Simulation summary

| Crystal | Symmetry | Functional | Result |
|---|---|---|---|
| Sc3Te2Se | C2/m, No. 12 | r2SCAN | colour parameter L* 54; color coordinate a* 17; b* -3; chroma C* 17 |
| ZrPd9Bi2 | P4/mmm, No. 123 | r2SCAN | colour parameter L* 82; color coordinate a* -1; b* 3; chroma C* 3 |
| Cu3Al | Pmmn | r2SCAN | elastic stiffness constant C11 282 GPa; elastic stiffness constant C12 80.4 GPa; elastic stiffness constant C13 97.7 GPa; elastic stiffness constant C22 221 GPa; elastic stiffness constant C23 150 GPa; elastic stiffness constant C33 211 GPa |
| Pd2PtGa | Fmmm | r2SCAN | n(Pd 4d) per atom summed over filled states 9.3; Pd 4d-band center vs. EF (occupied states) -2.87 eV; n(Pt 5d) per atom summed over filled states 9.0; Pt 5d-band center vs. EF (occupied states) -3.15 eV; n(Ga 4s) per atom summed over filled states 1.2; Ga 4s-band center vs. EF (occupied states) -7.04 eV |
| (H3O)SO3Cl | Pnma | r2SCAN+rVV10 | n(H 1s) per atom summed over filled states 0.4; hydrogen 1s band centre (filled states only, valence band top at zero) -8.27 eV; n(S 3p) per atom summed over filled states 1.4; sulfur 3p band centre (filled states only, valence band top at zero) -5.87 eV; n(Cl 3p) per atom summed over filled states 5.2; chlorine 3p band centre (filled states only, valence band top at zero) -1.35 eV |
| HoErY2N4 | P2/m, No. 10 | r2SCAN | formation energy from the elements -2.0 eV/atom |
| Cs2CdNp2Se6 | C2/m, No. 12 | r2SCAN+rVV10 | closest Np–Se contact distance 2.83 Å; closest Cd–Se contact distance 2.86 Å; closest Cs–Se contact distance 3.58 Å |
| C12H14AgN7O3 | C2/c, No. 15 | r2SCAN+rVV10 | hole mass mh at 8 degrees from [101] 1.4 m_e; hole effective mass along [010] 1.7 m_e; hole mass mh at 16 degrees from [10−1] 2.6 m_e |
| K3Li2NbF9 | P-3m1, No. 164 | r2SCAN | electron DOS mass mde 20 m_e; NC (300 K) 2.2e+21 cm^-3; energy distance to the next-lowest conduction band with the same spin orientation 0.00 eV; spin splitting between the conduction band edges 0.43 eV; hole mass 25 m_e; effective hole mass for density of states calculations 13 m_e |
| Y3Co2 | Pnnm, No. 58 | r2SCAN | n(Y 4d) per atom summed over filled states 2.1; Y 4d-band center vs. EF (occupied states) -1.60 eV; n(Co 3d) per atom summed over filled states 7.9; Co 3d-band center vs. EF (occupied states) -2.03 eV |
| ZrCoIrIn | F-43m, No. 216 | r2SCAN | d ln M/d ln V 0.94; bulk modulus B 173 GPa |
| MgTiNi14 | P4/mmm | r2SCAN | shortest Ni–Ni bond length 2.44 Å; closest Mg–Ni contact distance 2.50 Å; closest Ti–Ni contact distance 2.50 Å |